Computed values

a TiTe2(0001) [P-3m1]/MoTe2(0001) [P6_3/mmc] Schottky contact was studied in r²SCAN+rVV10 with HSE06 band edges (remark: this method failed a lab check: a barrier's change between two metals on one substrate), where its barrier height ΦBn equals 0.806 eV and its barrier height ΦBp equals 0.403 eV.
Within r²SCAN+rVV10 with HSE06 band edges, P-6m2 WN(0001) on Fm-3m Na2Te(111) (remark: this method failed a lab check: a barrier's change between two metals on one substrate) is found to have a barrier height ΦBn of 0.305 eV and a barrier height ΦBp of 2.41 eV.
Within r²SCAN+rVV10, ZnS(100) [F-43m] deposited on AlGa3N4(010) [Cm] [wurtzite (11-20)] is found to have an interfacial work of separation of 1.67 J m⁻², a shortest interfacial contact distance of 1.92 Å and an interface dipole Δ of -0.605 eV.
the single-layer SnS2/Ag(111) interface was studied in r²SCAN+rVV10 with HSE06 band edges (remark: this method failed a lab check: a barrier's change between two contacts, against spectra), where its barrier height ΦBn equals 0.138 eV and its barrier height ΦBp equals 2.33 eV.
Ge2Si2O7 (P2_1) was studied in DFT (r2SCAN), where its formation enthalpy equals -2.3 eV/atom.
Within r²SCAN+rVV10 with HSE06 band edges, the single-layer MoTe2/Cr(110) interface (remark: this method failed a lab check: a barrier's change between two contacts, against spectra) is found to have a barrier height ΦBn of 0.718 eV and a barrier height ΦBp of 0.658 eV.
Within r²SCAN+rVV10 with HSE06 band edges, Pm-3m HfRu(111) on R-3m CdCl2(0001) (remark: this method failed a lab check: a barrier's change between two metals on one substrate) is found to have a barrier height ΦBn of 0.476 eV and a barrier height ΦBp of 4.39 eV.
Within r²SCAN+rVV10 with HSE06 band edges, Fm-3m Al(111) on R-3m B(10-11), fit 2 (remark: this method failed a lab check: a barrier's change between two metals on one substrate) is found to have a barrier height ΦBn of 1.53 eV and a barrier height ΦBp of 0.525 eV.